Formula	Symmetry	Case	Method	Remark	Result
hydroxylated monoclinic HfO₂(-111) surface (2.3 terminal OH/nm², 2.3 bridging OH/nm²)	-	C atom (bonded to H and 2 C) of intact adsorbed 2,2,6,6-tetramethyl-3,5-heptanedione (enol), adsorbate coverage of 0.57 per nm²	PBEsol ΔSCF on r²SCAN+rVV10 geometries	not checked against measurements; at best metastable, as a reacted form is lower	core-level C 1s binding-energy shift (relative to C bonded to H and 2 C in gaseous Hthd) 0.15 eV
Si(100)-(2×1) with two F atoms per dimer, one at each end	-	C atom (in C2H6N; bonded to 3 H and N; one of 2 alike) of reacted ZrCp(NMe2)3 (split into C9H17FN2Zr (with F from the slab, on F) and C2H6N (on Si)), adsorbate coverage of 0.85 per nm²	PBEsol ΔSCF on r²SCAN+rVV10 geometries	not checked against measurements; other products may be lower	core-level C 1s binding-energy shift (relative to C bonded to 3 H and N in gaseous ZrCp(NMe2)3) 0.15 eV
pristine Co(0001)	-	C atom (bonded to H and 2 C, and to 3 Co of the surface) of intact adsorbed CoCp2, adsorbate coverage of 1.19 per nm²	RPBE ΔSCF on r²SCAN+rVV10 geometries	not checked against measurements; partly dissociated, with a bond stretched by over 18%; at best metastable, as a reacted form is lower	core-level C 1s binding-energy shift (relative to C bonded to 4 H in gaseous CH4, after adding the adsorbate-free surface's work function) -1.49 eV
bare Rh(111)	-	C atom (in C8H13Pt; bonded to 3 H and C) of the adsorbed product of the step Pt(MeCp)Me3 → Pt(MeCp)Me2* + Me*, coverage 1.01 per nm²	RPBE ΔSCF on r²SCAN+rVV10 geometries	not checked against measurements; the product may have lower forms	core-level C 1s binding-energy shift (relative to C bonded to 3 H and C in gaseous Pt(MeCp)Me3, after adding the adsorbate-free surface's work function) -1.31 eV
pristine W(110)	-	C atom (in C10H10Hf; bonded to H and 2 C, and to 2 W of the surface; one of 2 alike) of reacted HfCp2Me2 (split into C10H10Hf (on W) and 2 × CH3 (on W)), adsorbate coverage of 0.88 per nm²	r²SCAN ΔSCF on r²SCAN+rVV10 geometries	not checked against measurements; other products may be lower	core-level C 1s binding-energy shift (relative to C bonded to H, 2 C and Hf in gaseous HfCp2Me2, after adding the adsorbate-free surface's work function) -0.72 eV
MgO(100) (clean surface)	-	C atom (bonded to 3 H and C; one of 4 alike) of intact adsorbed SiH2(NEt2)2, adsorbate coverage of 0.57 per nm²	PBEsol ΔSCF on r²SCAN+rVV10 geometries	not checked against measurements	core-level C 1s binding-energy shift (relative to C bonded to 3 H and C in gaseous SiH2(NEt2)2) -0.73 eV
a-InGaZnO₄ with OH coverage of 6.9 nm⁻²	-	C atom (in C2H6AlO; bonded to 2 H, C and Al) of the adsorbed product of the step O-AlEt2* + H2O → O-AlEt(OH)* + C2H6 (earlier: AlEt3 monomer binds at O-H and loses Et as C2H6), adsorbate coverage of 0.86 per nm²	r²SCAN ΔSCF on r²SCAN+rVV10 geometries	not checked against measurements; one small patch, and a learned potential made the glass; the surface is metastable, as it has a lower form; the product may have lower forms	core-level C 1s binding-energy shift (relative to C bonded to 2 H, C and Al in gaseous AlEt3) -1.54 eV; initial-state part of the C 1s shift (relative to C bonded to 2 H, C and Al in gaseous AlEt3) -0.82 eV; final-state (screening) part of the C 1s shift (relative to C bonded to 2 H, C and Al in gaseous AlEt3) -0.72 eV
pristine Ru(0001)	-	C atom (bonded to H and 2 N, and to Ru of the surface; one of 2 alike) of intact adsorbed 1,2,4-triazole, adsorbate coverage of 0.99 per nm²	PBEsol ΔSCF on r²SCAN+rVV10 geometries	not checked against measurements	core-level C 1s binding-energy shift (relative to C bonded to H and 2 N in gaseous triazole, a mean over 2 such atoms, after adding the adsorbate-free surface's work function) -1.47 eV
β-Si₃N₄(0001) surface with 6.0 NH₂ and 6.0 NH groups per nm²	-	C atom (in a molecule with no bond to the surface; bonded to 2 H and 2 C; one of 2 alike) of intact adsorbed Ru(EtCp)2, adsorbate coverage of 0.67 per nm²	HSE06 ΔSCF on r²SCAN+rVV10 geometries	not checked against measurements	core-level C 1s binding-energy shift (relative to C bonded to 2 H and 2 C in gaseous Ru(EtCp)2) -1.03 eV
uncovered (100) face of Si₀.₅Ge₀.₅, reconstructed into asymmetric dimers with primitive (2×2) periodicity	-	C atom (bonded to 3 H and C) of intact adsorbed EtSH, adsorbate coverage of 0.82 per nm²	r²SCAN ΔSCF on r²SCAN+rVV10 geometries	not checked against measurements; one random arrangement of the alloy	core-level C 1s binding-energy shift (relative to C bonded to 3 H and C in gaseous EtSH) -0.48 eV; initial-state part of the C 1s shift (relative to C bonded to 3 H and C in gaseous EtSH) 1.15 eV; final-state (screening) part of the C 1s shift (relative to C bonded to 3 H and C in gaseous EtSH) -1.63 eV
a-SiO₂ with OH coverage of 4.1 nm⁻²	-	C atom (in a molecule with no bond to the surface; bonded to 2 H and 2 C; one of 2 alike) of intact adsorbed BuPO3H2, adsorbate coverage of 0.69 per nm²	PBEsol ΔSCF on r²SCAN+rVV10 geometries	not checked against measurements; one small patch, and a learned potential made the glass; the surface is metastable, as it has a lower form	core-level C 1s binding-energy shift (relative to C bonded to 2 H and 2 C in gaseous BuPO3H2, a mean over 2 such atoms) -0.81 eV
C	Fd-3m	vanadium (V, which isn't a vacancy) on C's site, charge +1, atom: C with 4 C at 1.53 to 1.57 Å and 1 V at 2.15 Å, 2.2 Å from the defect	PBEsol ΔSCF on r²SCAN geometries	such values missed their lab check; one k-point can split like atoms by about 0.3 eV	core-level C 1s binding-energy shift (relative to the perfect crystal) 1.41 eV